{"compound": "AgRaO2", "space_group": "P4/mmm", "method": "r²SCAN", "plasma frequency [eV]": 4.11, "rms Fermi velocity ⟨v_F²⟩^(1/2) [×10⁵ m/s]": 8.71, "resistivity–mean free path product (ρλ) [×10⁻¹⁶ Ω m²]": 25.4, "minimum plasma frequency [eV]": 0.29, "largest intraband plasma frequency [eV]": 5.03, "ρ × λ (best axis) [×10⁻¹⁶ Ω m²]": 16.9}
{"compound": "Ni3SnSe2S2", "space_group": "C2", "method": "r²SCAN", "plasma frequency [eV]": 0.98, "rms Fermi velocity ⟨v_F²⟩^(1/2) [×10⁵ m/s]": 1.46, "resistivity–mean free path product (ρλ) [×10⁻¹⁶ Ω m²]": 82.6, "minimum plasma frequency [eV]": 0.77, "largest intraband plasma frequency [eV]": 1.26, "ρ × λ (best axis) [×10⁻¹⁶ Ω m²]": 57.9}
{"compound": "Co3Al9Si", "space_group": "P63/mmc", "method": "r²SCAN", "plasma frequency [eV]": 3.54, "rms Fermi velocity ⟨v_F²⟩^(1/2) [×10⁵ m/s]": 5.27, "resistivity–mean free path product (ρλ) [×10⁻¹⁶ Ω m²]": 22.0, "minimum plasma frequency [eV]": 3.19, "largest intraband plasma frequency [eV]": 3.70, "ρ × λ (best axis) [×10⁻¹⁶ Ω m²]": 20.1}
{"compound": "Al2ZnAg6", "space_group": "C2/c", "method": "r²SCAN", "plasma frequency [eV]": 6.86, "rms Fermi velocity ⟨v_F²⟩^(1/2) [×10⁵ m/s]": 11.4, "resistivity–mean free path product (ρλ) [×10⁻¹⁶ Ω m²]": 12.3, "minimum plasma frequency [eV]": 6.51, "largest intraband plasma frequency [eV]": 7.06, "ρ × λ (best axis) [×10⁻¹⁶ Ω m²]": 11.7}
{"compound": "ScCoIn5", "space_group": "P4/mmm", "method": "r²SCAN", "plasma frequency [eV]": 4.31, "rms Fermi velocity ⟨v_F²⟩^(1/2) [×10⁵ m/s]": 6.49, "resistivity–mean free path product (ρλ) [×10⁻¹⁶ Ω m²]": 17.9, "minimum plasma frequency [eV]": 3.47, "largest intraband plasma frequency [eV]": 4.68, "ρ × λ (best axis) [×10⁻¹⁶ Ω m²]": 15.5}
{"compound": "Mo2LaB6", "space_group": "Immm", "method": "r²SCAN", "plasma frequency [eV]": 4.52, "rms Fermi velocity ⟨v_F²⟩^(1/2) [×10⁵ m/s]": 5.13, "resistivity–mean free path product (ρλ) [×10⁻¹⁶ Ω m²]": 13.1, "minimum plasma frequency [eV]": 4.09, "largest intraband plasma frequency [eV]": 4.78, "ρ × λ (best axis) [×10⁻¹⁶ Ω m²]": 11.0}
{"compound": "GaAu6Ba2Ge", "space_group": "Immm", "method": "r²SCAN", "plasma frequency [eV]": 4.32, "rms Fermi velocity ⟨v_F²⟩^(1/2) [×10⁵ m/s]": 7.87, "resistivity–mean free path product (ρλ) [×10⁻¹⁶ Ω m²]": 21.6, "minimum plasma frequency [eV]": 4.26, "largest intraband plasma frequency [eV]": 4.41, "ρ × λ (best axis) [×10⁻¹⁶ Ω m²]": 21.4}
{"compound": "SrAg3Au9", "space_group": "C2/m", "method": "r²SCAN", "plasma frequency [eV]": 5.13, "rms Fermi velocity ⟨v_F²⟩^(1/2) [×10⁵ m/s]": 9.29, "resistivity–mean free path product (ρλ) [×10⁻¹⁶ Ω m²]": 18.1, "minimum plasma frequency [eV]": 4.81, "largest intraband plasma frequency [eV]": 5.30, "ρ × λ (best axis) [×10⁻¹⁶ Ω m²]": 17.0}